Calculated properties

PET-OMat-S+D3(BJ) (machine-learned potential) predicts that InGa5P5As (P3m1, no. 156) has a cell volume per atom of 21.5 Å3/atom.
r2SCAN predicts that SnGe2SiS8 (P-4, no. 81) has a cell volume per atom of 24.9 Å3/atom.